{"formula": "SiO2 on the polar faces of 4H-SiC", "case": "C atom (bonded to 1 H at 1.08 Å and 3 Si at 1.86 to 1.87 Å; bonded to the added H; 3.9 Å into the 4H-SiC from the interface at the Si face (0001) of 4H-SiC) at a Si vacancy with added 3 H (charge 0; spin moment 1 μB; 3.1 Å into the 4H-SiC from the interface at the Si face (0001) of 4H-SiC) in a stack", "xc": "DFT-HSE06", "remark": "one small model of the interface", "ground-state IAO charge of C [e]": -0.99}